Simulation summary

Crystal; Space group; Case; Theory; E_surf [J m-2]
InGaAsSb; Pmm2, No. 25; (010) facet, 11.0 Å film; PET-OMAD-S (machine-learned potential); 0.49
NiAg; P-6m2, No. 187; (11-20) facet, 5.4 Å film; EAM (force field); 1.21
ilmenite NiTiO3; R-3; (0001) surface, 9.0 Å film; SevenNet-l3i5 (machine-learned potential); 1.58
Sr₂ZrTiO₆; I4/m, No. 87; (100) facet, 11.4 Å film; SevenNet-0 (machine-learned potential); 0.91